Task: estimate the PBEsol result for PbHg3Se4 in I-42m, tetragonal.
Answer: elastic Debye temperature 84.82 K